DFT results

[r²SCAN+rVV10] amorphous SiO₂ with 4.1 OH/nm², band of the bend of OH bonded to Hf and Si (mixed with the Si-O stretch of O bonded to Hf and Si; the higher in wavenumber of 2 such; one mode per cell) at the reacting site after the step (O)2HfCl2* + H2O → (O)2HfCl(OH)* + HCl (earlier: HfCl4 binds at O-H and loses Cl as HCl, then the grafted group loses Cl as HCl to another O-H), A_cell = 1.5 nm² (remark: one small patch, and a learned potential made the glass; the product may have lower forms): assigned motion's contribution to the vibrational band = 64 %